Simulation summary

DFT-PBEsol predicts that a neutral As vacancy in Ta3B2As (space group P63/mmc) (36-atom cell) has a density of states within about 0.4 eV of the Fermi energy of 0.286 states/eV per atom.
DFT (LDA) gives Ir substituting for Rh (next to 6 Al and 3 U) in URhAl (space group P-62m) (1 in 9) a density of states within about 0.4 eV of the Fermi energy of 1.833 states/eV per atom, a spin polarization around the Fermi energy of 47.21 %, a total spin magnetic moment of the cell of 14.52 μB and a largest local magnetic moment (spin contribution) of 1.440 μB.
HSEsol gives La2Cu3Ga4Al (space group P-4m2) a density of states within about 0.4 eV of the Fermi energy of 0.383 states/eV per atom.
DFT-r2SCAN predicts that CrIr2 (space group P-62m) has a density of states within about 0.4 eV of the Fermi energy of 0.910 states/eV per atom.
OFR2 predicts that a Ta(Hf) center (next to 9 Hf, 1 Mo and 4 Pd) in Hf4MoPd (space group P4/mmm) (1 out of 16) has a density of states within about 0.4 eV of the Fermi energy of 1.145 states/eV per atom.
DFT (LDA) predicts that a Bi(W) center (site 1 of 3) in VW3N4 (space group Pmm2) (1 out of 12) has a density of states within about 0.4 eV of the Fermi energy of 0.471 states/eV per atom.
vdW-DF-cx gives HfMoCN (space group P31m) a density of states within about 0.4 eV of the Fermi energy of 0.433 states/eV per atom.
DFT-HSE06 gives an Al(Zn) center in V2Ir3Zn (space group P4/mmm) (1 out of 4) a density of states within about 0.4 eV of the Fermi energy of 0.632 states/eV per atom.
vdW-DF predicts that K2InTiCl6 (space group R-3) has a density of states within about 0.4 eV of the Fermi energy of 0.415 states/eV per atom, a spin polarization around the Fermi energy of 99.66 % and a largest local magnetic moment (spin contribution) of 0.942 μB.
optB86b-vdW predicts that a Pt(Cu) center in Rh4CuZnGa2 (space group P4/mmm) (1 out of 4) has a density of states within about 0.4 eV of the Fermi energy of 0.623 states/eV per atom.
DFT-PBEsol predicts that La2Ni3PtGe4 (space group C222) has a density of states within about 0.4 eV of the Fermi energy of 0.608 states/eV per atom.
BEEF-vdW gives inverse perovskite Ca3TlN a density of states within about 0.4 eV of the Fermi energy of 0.679 states/eV per atom.
DFT-HSE06 gives a neutral Co vacancy in W2IrCo (space group P4/mmm) (32-atom cell) a density of states within about 0.4 eV of the Fermi energy of 0.418 states/eV per atom.
DFT-r2SCAN gives Cl substituting for S (site 2 of 2) in Sc4CS3 (space group I4/mmm) (1 in 12) a density of states within about 0.4 eV of the Fermi energy of 0.357 states/eV per atom.
DFT-r2SCAN gives MoNiGe (space group Pnma) a density of states within about 0.4 eV of the Fermi energy of 0.649 states/eV per atom.
r2SCAN+D3(BJ)+SOC predicts that Ti substituting for Zr in Hf3Zr3In (space group P63/m) (1 in 12) has a density of states within about 0.4 eV of the Fermi energy of 0.950 states/eV per atom.
DFT-PBEsol gives a v(Al)[0] center (next to 6 Al, 4 Cu and 1 Pt) in Pt2Ni2Cu2Al9 (space group P-3m1) (simulation box of 45 atoms) a density of states within about 0.4 eV of the Fermi energy of 0.242 states/eV per atom.
r2SCAN+SOC predicts that Ta4V5WC5 (space group P3m1) has a density of states within about 0.4 eV of the Fermi energy of 0.402 states/eV per atom.
DFT-r2SCAN predicts that a neutral Nb vacancy (site 1 of 2) in a sheet of SnTiNb2S8 (36-atom cell) has a density of states within about 0.4 eV of the Fermi energy of 0.223 states/eV per atom.
DFT-HSE06 gives AuSnSb2 (space group I-42d) a density of states within about 0.4 eV of the Fermi energy of 0.395 states/eV per atom.
vdW-DF3-opt2 predicts that Ir3RuO8 (space group Immm) has a density of states within about 0.4 eV of the Fermi energy of 0.482 states/eV per atom and a formation energy referenced to the P42/mnm phases of RuO2 and IrO2 of -8.316 meV per atom.
HSEsol predicts that ScRh4In3 (space group C2/m) has a density of states within about 0.4 eV of the Fermi energy of 0.328 states/eV per atom.
DFT-PBEsol predicts that an O(i)[0] center in NbMo6 (space group R-3) (simulation box of 35 atoms) has a density of states within about 0.4 eV of the Fermi energy of 0.603 states/eV per atom.
DFT-PBEsol predicts that RhCo6Pt (space group P4/mmm) has a density of states within about 0.4 eV of the Fermi energy of 1.303 states/eV per atom, a spin polarization around the Fermi energy of -40.94 % and a largest local magnetic moment (spin contribution) of 1.688 μB.
r2SCAN+SOC predicts that SrMg4AgZn2 (space group R-3m) has a density of states within about 0.4 eV of the Fermi energy of 0.397 states/eV per atom.
AM05 predicts that an Au(Ni) center in HfCoNiSi3 (space group R3m) (1 out of 4) has a density of states within about 0.4 eV of the Fermi energy of 0.432 states/eV per atom.
AM05 gives Co substituting for Mo in β-MoB2 (space group R-3m) (1 in 8) a density of states within about 0.4 eV of the Fermi energy of 0.387 states/eV per atom, a spin polarization around the Fermi energy of 0.75 %, a total spin magnetic moment of the cell of 1.005 μB and a largest local magnetic moment (spin contribution) of 0.684 μB.
vdW-DF-cx predicts that Hg substituting for In (site 6 of 7) in In7AlPSb7 (space group Pm) (14.3% Hg) has a density of states within about 0.4 eV of the Fermi energy of 0.387 states/eV per atom.
DFT-r2SCAN predicts that YFeAl4 (space group Pmma) has a density of states within about 0.4 eV of the Fermi energy of 0.484 states/eV per atom.
mBEEF gives a C(i)[0] center in MgLaSn (space group P4/nmm) (simulation box of 24 atoms) a density of states within about 0.4 eV of the Fermi energy of 0.578 states/eV per atom.
DFT-HSE06 predicts that a v(Nb)[0] center in Rb2NbCl6 (space group Fm-3m) (simulation box of 36 atoms) (remark: doubtful: the run may have ended in a false, metastable or unconverged electronic or spin state) has a density of states within about 0.4 eV of the Fermi energy of 0.387 states/eV per atom.
MS0 predicts that BiGaSnTe (space group R3m) has a density of states within about 0.4 eV of the Fermi energy of 0.112 states/eV per atom.